Computed values

* ThNbN2 (space group Pnma): r²SCAN average volume per atom 14 Å³ per atom
* Cs2AgLaF6 (space group Fm-3m): r²SCAN ΔHf -3.1 eV/atom
* Na3TiCl6 (space group P2_1/c): r²SCAN+U+rVV10 calculated electronic band gap 1.7 eV
* CaTa2O6 (space group P2/c): r²SCAN net magnetic moment μ 0.0 Bohr magnetons per atom
* Ca2Ir3Ga (space group R-3m): r²SCAN calculated density 11.32 g/cc, energy relative to competing phases 18 meV atom⁻¹, DOS at the Fermi level 0.64 per eV per atom
* KVCl3 (space group P-1): r²SCAN+rVV10 calculated density 2.71 g/cc, energy relative to competing phases -19 meV atom⁻¹, cohesive energy 3.97 eV/atom
* LiCoPdF6 (space group Pnn2): r²SCAN ΔHf -2.1 eV/atom
* Zr2AlGe2 (space group P4/mbm): r²SCAN calculated electronic band gap 0.0 eV
* Cs3Pb3BiSb2 (space group P3m1): HSE06 with spin-orbit coupling calculated electronic band gap 0.1 eV
* Li2TiN2 (space group P42/nmc): HSE06 calculated electronic band gap 2.9 eV
* BaSrZr2O3N2 (space group P4mm): r²SCAN calculated density 5.60 g/cc, energy relative to competing phases 15 meV atom⁻¹, cohesive energy 6.39 eV/atom
* Na7LiCaAs (space group P4/nmm), spin-unpolarized: PBE calculated density 1.46 g/cc, cohesive energy 1.69 eV/atom, DOS at the Fermi level 0.37 per eV per atom
* Rb2CrF5 (space group P4/mmm), bands: r2scan: r²SCAN W (frontier d-orbital bandwidth) 0.55 eV, largest transfer integral within the frontier d-band manifold 0.133 eV, variation in orbital energy among the frontier d orbitals 0.13 eV
* LiAgMn2O5 (space group C2/m): r²SCAN+U (remark: the magnetic order is undecided) maximum magnetic moment on an individual atom 2.65 μ_B, magnetization 0.66 T, energy by which FM order is favored over the best competing order 0.0 meV per magnetic atom
* CsBi2F7 (space group P-3m1): r²SCAN+rVV10 average volume per atom 16 Å³ per atom
* SrMn2P2 (space group P-3m1): r²SCAN maximum magnetic moment on an individual atom 3.88 μ_B, magnetization 0.00 T, energy by which FM order is favored over the best competing order -376 meV per magnetic atom